First-principles data

Within rev-vdW-DF2, adsorbed SiH3SiH2 on the Si-terminated (110) surface of Mo3Si at a preadsorbed Si coverage of 8.9 atoms nm⁻² (periodic surface cell of 1.35 square nanometres) is found to have a nearest-neighbour distance from adsorbate Si to surface Si of 2.35 Å, a largest Si-H bond length inside the adsorbate of 1.50 Å and an adsorbate Si–Si bond length of 2.35 Å. Within rev-vdW-DF2, SiHCl2 adsorbed on F-precovered (11.7 nm⁻²) Si-terminated NbSi2(10-12) (periodic surface cell of 1.53 square nanometres) (remark: the surface itself rearranges; the layer has a lower arrangement that the search missed; may include a further rebuilding of the surface) is found to have a nearest-neighbour distance from adsorbate Si to surface Si of 2.34 Å, a nearest-neighbour Cl_ads–Nb_surf distance of 2.76 Å, a largest Cl-Si bond length inside the adsorbate of 2.15 Å and an adsorbate Si–H bond length of 1.49 Å. Within rev-vdW-DF2, SiHCl2 adsorbed on Ru/Si-terminated CsCl-type RuSi(110) precovered with 14.4 Si per nm² (0.97 nm² cell) is found to have a nearest-neighbour distance from adsorbate Si to surface Si of 2.35 Å, an adsorbate Cl–Si bond length of 2.08 Å and an adsorbate Si–H bond length of 1.49 Å. Within rev-vdW-DF2, SiH2Cl adsorbed on Si-terminated tetragonal MoSi2(112) precovered with 16.9 F per nm² (1.24 nm² cell) (remark: the surface itself rearranges; the layer rearranges into a higher form than its reference, and a lower one may exist; the layer has a lower arrangement that the search missed; may include a further rebuilding of the surface) is found to have a nearest-neighbour distance from adsorbate Si to surface Si of 2.39 Å, an adsorbate Si–H bond length of 1.49 Å and an adsorbate Si–Cl bond length of 2.05 Å. Within rev-vdW-DF2, SiH3SiH2 adsorbed on the Si-precovered (13.7 nm⁻²), Co/Si-terminated (100) surface of CoSi (periodic surface cell of 1.17 square nanometres) is found to have a nearest-neighbour distance from adsorbate Si to surface Si of 2.35 Å, a largest Si-H bond length inside the adsorbate of 1.50 Å and an adsorbate Si–Si bond length of 2.35 Å. SiH3SiHSiH3 adsorbed on Si-terminated PtSi(011) (axes b < a < c) precovered with 3.8 CH2CHCH2 per nm² (periodic surface cell of 1.58 square nanometres) was studied in rev-vdW-DF2, where its nearest-neighbour distance from adsorbate Si to surface Si equals 2.36 Å, its largest Si-H bond length inside the adsorbate equals 1.50 Å and its adsorbate Si–Si bond length equals 2.35 Å. Within rev-vdW-DF2, SiH2N(CH3)2 adsorbed on Si-terminated C54-TiSi2(111) precovered with 8.8 Si per nm² (1.36 nm² cell) is found to have a nearest-neighbour distance from adsorbate Si to surface Si of 2.38 Å, an adsorbate C–N bond length of 1.46 Å, an adsorbate N–Si bond length of 1.72 Å and an adsorbate Si–H bond length of 1.49 Å. Within rev-vdW-DF2, SiH3SiHSiH3 adsorbed on Si-terminated tetragonal WSi2(112) precovered with 12.9 O per nm² (1.24 nm² cell) (remark: the surface itself rearranges; may include a further rebuilding of the surface) is found to have a nearest-neighbour distance from adsorbate Si to surface Si of 2.42 Å, a largest Si-H bond length inside the adsorbate of 1.59 Å and an adsorbate Si–Si bond length of 2.36 Å.